| Compound | Space group | System | experiment | Theory | Remark | Computed band gap [eV] |
|---|---|---|---|---|---|---|
| orthorhombic LaYO3 | Pnma | - | - | DFT (r2SCAN) | - | 4.97 |
| RbScS2 | R-3m | - | - | hybrid DFT (HSE06) | - | 2.77 |
| Zn2S3 | Pmn2_1, No. 31 | - | - | r2SCAN+rVV10 | - | 0.97 |
| BiRuO3F | Cc | - | - | DFT (r2SCAN) | - | 0.29 |
| Be4CN | R-3m, No. 166 | - | - | hybrid DFT (HSE06) | - | 0.18 |
| BiNbO4 | Cc, No. 9 | - | BiNbO4 (phase not stated): band gap = 3.5 eV | hybrid DFT (HSE06) | - | 4.45 |
| Sc2Au3P4 | C2/m, No. 12 | - | - | r2SCAN+rVV10 | - | 0.00 |
| YGaMoO6 | P-6c2, No. 188 | - | - | DFT (r2SCAN) | - | 2.31 |
| Rb3AsTeSeS2 | Pnma, No. 62 | start: r²SCAN | - | GW (G0W0@r2SCAN) | - | 3.61 |
| MgGeTeO6 | P4_2nm, No. 102 | - | - | r2SCAN+U+rVV10 | - | 2.01 |
| YFe2GeSi | I4mm | - | - | DFT (r2SCAN) | - | 0.00 |
| tetragonal CsN3 | I4/mcm, No. 140 | non-spin-polarized | - | DFT (r2SCAN) | - | 4.65 |
| Cs6MgGe6Si2 | Pbca | - | - | hybrid DFT (HSE06) | - | 2.11 |
| W2FeSn | Pmmm, No. 47 | - | - | DFT (r2SCAN) | - | 0.00 |
| SmAgUO5 | P2_1/c, No. 14 | - | - | DFT (r2SCAN) | 4f levels left out | 1.72 |
| ZrTi2CdC2 | P6_3/mmc, No. 194 | - | - | DFT (r2SCAN) | - | 0.00 |
| MgSe | Fm-3m | - | MgSe (zinc blende, F-43m): band gap = 4.05 eV (300 K) | hybrid DFT (HSE06) | - | 3.31 |
| SrMo6Se5S | Pm, No. 6 | - | - | hybrid DFT (HSE06) | - | 0.08 |
| Pd3Si2S6 | R-3m, No. 166 | - | - | rev-vdW-DF2 | - | 1.27 |
| Ca10Ni29H34 | P4/mmm, No. 123 | - | - | DFT (r2SCAN) | - | 0.00 |
| HfSn2O6 | Pbcn, No. 60 | - | - | r2SCAN+rVV10 | - | 3.10 |
| Ca8La2SmO9 | Cmmm | - | - | r2SCAN0 | 4f levels left out | 0.00 |
| Bi2FePdO6 | P-1, No. 2 | - | - | r2SCAN+U+rVV10 | - | 0.27 |
| Mg10MnBi6Te2 | P3m1, No. 156 | - | - | hybrid DFT (HSE06) | - | 0.76 |